Within r²SCAN, paired Al-on-Ga and Ga-on-Al antisites in tetragonal Al1 Ga5 Ti4 (space group P4/m) (charge: 0) is found to have an energy to exchange two nearby atoms of 0.04 eV.